{"formula": "ZrTa2MoS8", "sg": "No. 25", "case": "neutral Mo_Ta (site 2 of 2), periodic cell with 24 atoms", "xc": "r2SCAN-L", "density of states within about 0.4 eV of the Fermi level [states/eV per atom]": 0.404, "net spin moment of the cell [μB]": 0.058, "largest spin moment on one atom [μB]": 0.013}
{"formula": "Sc3Hf2Sb3", "sg": "No. 193", "xc": "PBEsol", "density of states within about 0.4 eV of the Fermi level [states/eV per atom]": 0.626}
{"formula": "InSb-IV", "sg": "Cmcm", "case": "Na substituting for In (site 1 of 2), 1 in 12", "xc": "PBEsol", "remark": "doubtful", "density of states within about 0.4 eV of the Fermi level [states/eV per atom]": 0.374}
{"formula": "Zr5SnSb2", "sg": "No. 15", "case": "neutral V_Zr (site 1 of 3), periodic cell with 32 atoms", "xc": "SOGGA", "density of states within about 0.4 eV of the Fermi level [states/eV per atom]": 0.793}
{"formula": "rock salt scandium monosulfide", "sg": "No. 225", "case": "Ga_Sc, 1 out of 16", "xc": "LDA", "density of states within about 0.4 eV of the Fermi level [states/eV per atom]": 0.498}
{"formula": "Nb2Pt9Al", "sg": "No. 123", "xc": "HSE06", "density of states within about 0.4 eV of the Fermi level [states/eV per atom]": 0.532}
{"formula": "Ni5Sn", "sg": "No. 155", "case": "Co_Ni (next to 9 Ni and 3 Sn), 1 out of 20", "xc": "r²SCAN", "density of states within about 0.4 eV of the Fermi level [states/eV per atom]": 1.109, "spin polarisation near the Fermi level [%]": -48.83, "net spin moment of the cell [μB]": 7.959, "largest spin moment on one atom [μB]": 1.684}
{"formula": "IrCuZn6", "sg": "No. 25", "case": "Ni_Cu, 1 out of 4", "xc": "BEEF-vdW", "density of states within about 0.4 eV of the Fermi level [states/eV per atom]": 0.303}
{"formula": "BaAgGa6", "sg": "P4/mmm", "case": "neutral Ag vacancy, 32-atom cell", "xc": "HSE06", "remark": "doubtful: the average over energy may be far from the value at the Fermi level itself, and can even change the other way", "density of states within about 0.4 eV of the Fermi level [states/eV per atom]": 0.253}
{"formula": "ordered Zr1.5Ti0.5CoGe", "sg": "No. 6", "xc": "r²SCAN", "density of states within about 0.4 eV of the Fermi level [states/eV per atom]": 0.772}
{"formula": "Ni4Cu3Zn", "sg": "I4/mmm", "case": "In substituting for Zn, 1 in 4", "xc": "HSEsol", "density of states within about 0.4 eV of the Fermi level [states/eV per atom]": 0.327}
{"formula": "Pt7Ag2", "sg": "No. 162", "case": "Ni_Pt (next to 6 Ag and 6 Pt), 1 out of 21", "xc": "r²SCAN", "density of states within about 0.4 eV of the Fermi level [states/eV per atom]": 0.942, "spin polarisation near the Fermi level [%]": -4.23, "net spin moment of the cell [μB]": 2.139, "largest spin moment on one atom [μB]": 1.231}
{"formula": "CrPd6In", "sg": "No. 47", "case": "Mg_In, 1 out of 4", "xc": "PBEsol", "density of states within about 0.4 eV of the Fermi level [states/eV per atom]": 0.953, "net spin moment of the cell [μB]": 0.000, "largest spin moment on one atom [μB]": 2.785}
{"formula": "CmO2", "sg": "No. 225", "case": "Cl_O, 1 out of 16", "xc": "PBEsol", "remark": "doubtful", "density of states within about 0.4 eV of the Fermi level [states/eV per atom]": 0.635, "spin polarisation near the Fermi level [%]": 100}
{"formula": "MoTa2AlC3", "sg": "No. 8", "xc": "r²SCAN", "density of states within about 0.4 eV of the Fermi level [states/eV per atom]": 0.365}
{"formula": "Mg6BiSbN", "sg": "No. 216", "xc": "HSE06", "density of states within about 0.4 eV of the Fermi level [states/eV per atom]": 0.346, "energy of mixing from Mg6Bi2N and Mg6Sb2N in the Fm-3m structure [meV/atom]": 3.436}